Calculated properties

r²SCAN+rVV10 run on Pm-3m NbRh3(100) on top of P6/mmm YB2(11-20) finished: ideal work of separation (W_sep) = 3.93 J/m², shortest film–substrate distance = 2.17 Å, contact potential difference = 1.55 eV
r²SCAN+rVV10 run on Pm-3m ScAl3(100) on top of P42/mnm MgH2(100) (remark: this method failed a lab check: work of separation) finished: ideal work of separation (W_sep) = 0.988 J/m²
r²SCAN+rVV10 run on R-3 BaSnF6(01-12) on top of I23 Bi12SiO20(110) finished: ideal work of separation (W_sep) = 0.469 J/m², shortest film–substrate distance = 2.53 Å, interface dipole potential = 0.840 eV
r²SCAN+rVV10 run on Pm-3m VIr3(110) on top of F-43m ErNiSb(110) (remark: this method failed a lab check: work of separation) finished: ideal work of separation (W_sep) = 3.55 J/m²
r²SCAN+rVV10 run on P4/nmm BiOF(001) on top of F-43m ZnS(100) finished: ideal work of separation (W_sep) = 0.675 J/m², shortest film–substrate distance = 2.24 Å, interface dipole potential = -1.03 eV
r²SCAN+rVV10 run on I-42m Cu2CdSiTe4(001) on top of F-43m InAs(100) finished: ideal work of separation (W_sep) = 1.07 J/m², shortest film–substrate distance = 2.36 Å, interface dipole potential = -0.523 eV
r²SCAN+rVV10 run on Pnma TiSi(210) on top of Cmcm ScSi(001) finished: ideal work of separation (W_sep) = 2.15 J/m², shortest film–substrate distance = 2.29 Å, contact potential difference = 0.727 eV
r²SCAN+rVV10 run on P4/mmm NbIr(101) on top of P63/mmc InGaO3(0001) (remark: this method failed a lab check: work of separation) finished: ideal work of separation (W_sep) = 2.99 J/m²